Formula & Space group & System & experimental value & Method & Remark & Formation energy [eV/atom] \\
\hline
IrAu8 & I4/mmm & - & - & r2SCAN+SOC & doubtful: it includes the strain energy of another functional's geometry & 0.15 \\
ordered In0.5Ga0.5Se & Imm2 & 2D slab, 1L & - & DFT-LDA & doubtful: it includes the strain energy of another functional's geometry & -0.47 \\
ullmannite-type IrSbSe & - & - & - & vdW-DF-cx & doubtful: it includes the strain energy of another functional's geometry & -0.45 \\
BaYAuTe3 & Cmcm & - & - & DFT-LDA & doubtful: it includes the strain energy of another functional's geometry & -1.23 \\
Sc4AsTe4 & I4/m & - & - & WC & doubtful: it includes the strain energy of another functional's geometry & -1.21 \\
Ti2MoP2 & P4/mbm & - & - & PET-OMAD-S (machine-learned potential) & - & -1.09 \\
Cd4HgS2Se3 & R3m & - & - & PET-MAD-S 1.6+D3(BJ) (machine-learned potential) & - & -0.68 \\
CaPt3Al2 & P6/mmm & - & - & DFT (PBEsol) & - & -1.02 \\
SrAlSi2 & P-3m1 & - & - & MACE-MPA-0 (machine-learned potential) & - & -0.32 \\
InAl2NP2 & Imm2 & - & - & HSE06 hybrid DFT & - & -0.61 \\
Ba2Sr2Zn & I4/mmm & - & - & HSE06 hybrid DFT & doubtful: it includes the strain energy of another functional's geometry & -0.07 \\
InNbO4 (indium niobate) & I41/a & - & - & BEEF-vdW & - & -2.23 \\
CaRh2Ge2 & I4/mmm & - & - & HSE06 hybrid DFT & doubtful: it includes the strain energy of another functional's geometry & -0.96 \\
Cs2Mg2Zn6As3P3 & C2 & - & - & SevenNet-l3i5 (machine-learned potential) & - & -0.41 \\
In2Ga2Al2N3AsP2 & P1 & - & - & PET-OMat-S (machine-learned potential) & - & -0.27 \\
Ga2Al8P4SbAs5 & C2 & - & - & r2SCAN meta-GGA & - & -0.57 \\
Mo3WS8 & Imm2 & - & - & r2SCAN+D3(BJ)-ATM & doubtful: it includes the strain energy of another functional's geometry & -1.05 \\
Au4Cu & I4/m & - & - & HSE06 hybrid DFT & doubtful: it includes the strain energy of another functional's geometry & -0.02 \\
ordered In0.5Ga0.5S & Cm & - & - & mBEEF & doubtful: it includes the strain energy of another functional's geometry & -0.60 \\
Li4Ba2Cd4SiGe3 & Cm & - & - & r2SCAN meta-GGA & doubtful: it includes the strain energy of another functional's geometry & -0.43 \\
BaMg2P2O8 & P-3 & - & - & DFT (PBEsol) & - & -2.81 \\
Ni2Sn2Sb & P21/m & - & - & HSE06 hybrid DFT & doubtful: it includes the strain energy of another functional's geometry & -0.14 \\
Ag4Si & P-421c & - & - & r2SCAN meta-GGA & doubtful: it includes the strain energy of another functional's geometry & 0.11 \\
Sc2RhPd & P4/mmm & - & - & vdW-DF-cx & doubtful: it includes the strain energy of another functional's geometry & -0.98 \\
CeIr2Sn2 & P4/nmm & - & - & DFT (PBEsol) & - & -0.49 \\
RbKAuBr4 & Pmmm & - & - & rSCAN & - & -1.31 \\
wolframite-type gallium tantalate & - & - & - & SCAN+rVV10 & doubtful: it includes the strain energy of another functional's geometry & -2.74 \\
Co2AgNi6Cu6 & Fmm2 & - & - & r2SCAN meta-GGA & - & 0.10 \\
Nb2MoSiGe & Pmc21 & - & - & vdW-DF2 & - & -0.17 \\
NbCoTe2 & P3m1 & - & - & DFT-LDA & - & -0.49 \\
NbAu & P4/mmm & - & - & OFR2 & doubtful: it includes the strain energy of another functional's geometry & -0.14 \\
α-sodium alanate & - & - & formation enthalpy -0.195 eV/atom (298 K, crystalline) & WC & doubtful: it includes the strain energy of another functional's geometry & -0.20 \\